Calculated properties

| Formula | Space group | Method | Result |
|---|---|---|---|
| triclinic C7H8BBrO3 | P-1 | r²SCAN+rVV10 | nearest-neighbour H–O distance 0.97 Å; nearest-neighbour C–H distance 1.08 Å; nearest-neighbour B–O distance 1.36 Å; nearest-neighbour C–O distance 1.36 Å; C–C nearest-neighbor distance 1.38 Å; nearest-neighbour C–Br distance 1.91 Å |
| LaMn2Ir3 | P6/mmm | r2SCAN meta-GGA | logarithmic derivative of the magnetic moment with respect to volume 0.79; bulk modulus under hydrostatic loading 166 GPa |
| Dy8CoGa3 | P63mc | r2SCAN meta-GGA | volume per atom 24.7 A^3/atom |
| rhombohedral La4AsTe3 | R-3m | r²SCAN+rVV10 | volume per atom 32.6 A^3/atom |